At the PET-OMat-S+D3(BJ) (machine-learned potential) level, a neutral tin vacancy defect in a sheet of SnSe₂ (Se-rich, in-plane εxx = εyy = +0.5%, 36 atoms per cell) shows a formation energy of 2.46 eV.